r2SCAN meta-GGA run on antifluorite Mg2Ge (Fm-3m), (110) surface, 6.7 Å film finished: surface energy = 0.95 J/m²
r2SCAN meta-GGA run on KTlCu2Cl4 (I222), (010) surface, 11.0 Å film finished: surface energy = 0.20 J/m²
HSE06 hybrid DFT run on CaF6Mn (C2/m), (100) facet, slab thickness = 3.9 Å finished: surface energy = 0.36 J/m²
N12 run on GaAl2AsSb2 (Cm), (010) surface, 8.5 Å film finished: surface energy = 0.53 J/m²
r2SCAN+rVV10 run on Hf2MgO5 (Cmcm), (001) facet, slab thickness = 5.2 Å (remark: doubtful: it includes the strain energy of another functional's geometry) finished: surface energy = 2.15 J/m²
EAM (force field) run on Fe4CoPd2Ni (P4mm), (110) surface, 9.4 Å film finished: surface energy = 1.70 J/m²
BEEF-vdW run on ordered InP0.5Sb0.5 (P21/m), (010) facet, slab thickness = 11.0 Å (remark: doubtful: it includes the strain energy of another functional's geometry) finished: surface energy = 0.37 J/m²
r2SCAN meta-GGA run on BiSb3Se6 (P21/m), (100) facet, slab thickness = 11.4 Å finished: surface energy = 0.18 J/m²
r2SCAN meta-GGA run on Al2Ir (P-62m), (10-10) facet, slab thickness = 6.1 Å finished: surface energy = 1.95 J/m²
WC run on Cu2InAlS4 (I-42m), (100) surface, 8.1 Å film (remark: doubtful: it includes the strain energy of another functional's geometry) finished: surface energy = 0.94 J/m²
PET-OMAD-S (machine-learned potential) run on Sc5Rh4Sn (P4/mmm), (110) surface, 6.7 Å film finished: surface energy = 1.47 J/m²
PET-OMat-S (machine-learned potential) run on Al5Pd6 (Immm), (001) facet, slab thickness = 6.4 Å finished: surface energy = 1.17 J/m²